compound & symmetry & case & theory & remark & result \\
\hline
Cd3Hg2Te5 & Cm & P substituting for Te (site 2 of 5), 1 in 15 & HSE06 & - & theoretical largest eigenvalue gap in the neighborhood of the Fermi level 0.851 eV; theoretical energy gap between occupied and unoccupied states 0.000 eV \\
Mg2NiAg & P4/mmm & (110) surface, 10.8 Å film & HSE06 & doubtful: it includes the strain energy of another functional's geometry & specific surface energy 1.04 J/m2 \\
Hf₃Cu₄Si₂ & P6̄2m & neutral vacancy on the silicon sublattice, 27-atom host supercell, chemical potentials taken from the elemental phases & PET-MAD-S 1.6 (machine-learned potential) & - & defect formation enthalpy ΔH_f 2.89 eV \\
Ga7AlSe6S2 & P3m1 & neutral Ga vacancy (site 4 of 7), 48-atom cell, from the pure elements & rVV10 & - & defect formation enthalpy ΔH_f 2.56 eV \\